{"compound": "GeBi2Te4", "system": "2D form, with +1% equibiaxial strain applied in the sheet plane", "method": "PBEsol", "remark": "doubtful", "ionization potential (IP) [eV]": 5.27}
{"compound": "Zn2STe", "space_group": "R3m", "method": "PBE0@PBE", "calculated lowest direct band-gap energy E_dir [eV]": 1.897}
{"compound": "GaAl3Sb2As2", "space_group": "Amm2", "method": "PET-OMat-S (machine-learned potential)", "mean atomic volume [Å³ per atom]": 26.8}
{"compound": "chalcopyrite AgInS2 (110)", "space_group": "I-42d", "system": "film thickness 4.2 Å", "method": "r2SCAN", "remark": "doubtful: it includes the strain energy of another functional's geometry", "surface energy σ [J m-2]": 0.38}
{"compound": "In3NPAs", "space_group": "P3m1", "system": "neutral antisite N on the P sublattice (site 2 of 2), relative to the pure elements, supercell of 36 atoms", "method": "MACE-MPA-0 (machine-learned potential)", "defect formation energy [eV]": 0.90}
{"compound": "In2AlAs3", "space_group": "I-4m2", "system": "neutral antisite As on the In sublattice, relative to the pure elements, supercell of 30 atoms", "method": "PET-OMat-S (machine-learned potential)", "defect formation energy [eV]": 1.43}
{"compound": "LaCuO2", "system": "(11-20) film, about 8 Å thick, with Y for the outermost La", "method": "HSEsol", "ionization potential (IP) [eV]": 5.61}
{"compound": "ordered Sn0.5Ge0.5", "space_group": "Fmmm", "system": "Zn-on-Ge substitution, 10% Zn-doped, under +3% (001) epitaxial strain", "method": "LDA", "density of states N(E) averaged over approximately E_F ± 0.4 eV [states/eV per atom]": 0.423}
{"compound": "HfTi2V2N5", "space_group": "Immm", "system": "(001) surface, 15.0 Å film", "method": "PBE", "workfunction [eV]": 2.76}
{"compound": "ordered Sc0.5In0.5N (11-20)", "space_group": "P3m1", "system": "film thickness 3.5 Å", "method": "PBEsol", "electron affinity (EA) [eV]": 2.98}
{"compound": "ordered MoS0.5Te1.5", "space_group": "P3m1", "method": "MS2", "calculated largest energy gap near the Fermi level [eV]": 0.278, "calculated ε(lowest unoccupied) − ε(highest occupied) [eV]": 0.278}
{"compound": "TiGaAl", "space_group": "I41md", "system": "neutral Ti vacancy (next to 6 Al, 4 Ga and 2 Ti), 24-atom cell", "method": "PBE", "density of states N(E) averaged over approximately E_F ± 0.4 eV [states/eV per atom]": 0.424}